Simulation summary

r²SCAN molecular dynamics gives one impact of a neutral 25 eV Ar atom on self-standing graphene sheet (θ = 0° from the surface normal, impact parameters b1 = 0.76 Å and b2 = 0.86 Å (both top-layer C), T_slab = 0 K, depth = 0 at the topmost host atom, negative above) (remark: one trajectory, not a mean) a projectile's kinetic energy 1.2 fs into the simulation of 25.03 eV, a projectile's kinetic energy 7.1 fs into the simulation of 24.71 eV, a projectile's kinetic energy 13.1 fs into the simulation of 22.12 eV, a projectile's kinetic energy 20 fs into the simulation of 12.30 eV, a projectile's kinetic energy 23.6 fs into the simulation of 6.70 eV and a projectile's kinetic energy 46.2 fs into the simulation of 0.53 eV.
r²SCAN molecular dynamics predicts that one impact of a neutral 50 eV Ar atom on fluorinated monoclinic HfO₂ ((-111) face) with 18.3 F per nm², after substitution of 2 F for O at 4.6 per nm² (normally incident, aimed 0.85 Å from F at depth 2.1 Å and 1.61 Å from Hf at depth 2.9 Å, substrate temperature 0 K, depths relative to the highest substrate atom, negative above it) (remark: one trajectory, not a mean) has a projectile's kinetic energy 0.8 fs into the simulation of 50.02 eV, a projectile's kinetic energy 5 fs into the simulation of 50.03 eV, a projectile's kinetic energy 9.2 fs into the simulation of 50.01 eV, a projectile's kinetic energy 13.4 fs into the simulation of 49.82 eV, a projectile's kinetic energy 17.6 fs into the simulation of 48.67 eV and a projectile's kinetic energy 21.9 fs into the simulation of 42.91 eV.
r²SCAN molecular dynamics predicts that one impact of a neutral 25 eV Ar atom on β-Si₃N₄(0001) with 6.0 NH₂ and 6.0 NH per nm², after adding 5.3 HCl per nm² (along the surface normal, aiming point 0.1 Å from the uppermost Si atom, trajectory missing H 4.1 Å above the top by 1.22 Å and H 3.1 Å above the top by 0.33 Å, 0 K slab, depth d > 0 below the host's highest atom, d < 0 above it) (remark: the total energy wasn't well conserved; one trajectory, not a mean) has a projectile's kinetic energy 35.6 fs into the simulation of 8.89 eV, a projectile's kinetic energy 45.7 fs into the simulation of 6.47 eV, a projectile's kinetic energy 82.1 fs into the simulation of 4.28 eV, a projectile's kinetic energy 158.3 fs into the simulation of 1.84 eV, a projectile's kinetic energy 228.5 fs into the simulation of 3.43 eV and a projectile's kinetic energy 271.9 fs into the simulation of 3.75 eV.
r²SCAN molecular dynamics predicts that one impact of a neutral 50 eV Xe atom on clean Si(100) surface with the p(2×2) buckled-dimer reconstruction (normal incidence, aimed 0.1 Å from the topmost Si atom, impact parameters 0.10 Å to top-layer Si and 1.82 Å to Si lying 1.4 Å below the top, slab temperature 0 K, depth measured from the topmost host atom (negative above it)) (remark: one trajectory, not a mean) has a projectile's kinetic energy 42.3 fs into the simulation of 22.74 eV, a projectile's kinetic energy 54 fs into the simulation of 18.00 eV, a projectile's kinetic energy 111.3 fs into the simulation of 6.66 eV, a projectile's kinetic energy 228.4 fs into the simulation of 2.15 eV, a projectile's kinetic energy 354.4 fs into the simulation of 1.06 eV and a projectile's kinetic energy 522.4 fs into the simulation of 0.27 eV.